Computed values

formula, symmetry, system, theory, result
Hf2Te6V, C2/m, -, LDA, density of states within about 0.4 eV of the Fermi energy 0.538 states/eV per atom; spin polarization near EF 55.92 %; highest spin moment of any atom 1.790 μB
zinc-blende CdS, F-43m, "substitutional Be impurity at the Cd site, substituted fraction x = 1/16", r2SCAN, energy of substitution -0.42 eV
ordered Sc0.25Ga0.375Al0.375N, Pm, -, PBEsol, calculated largest gap near EF 2.724 eV; calculated E_gap (HOMO-LUMO) 2.724 eV
V9Te8, P1, "Bi substituting for V (site 1 of 9), 1 in 18", PBEsol, energy of substitution 2.86 eV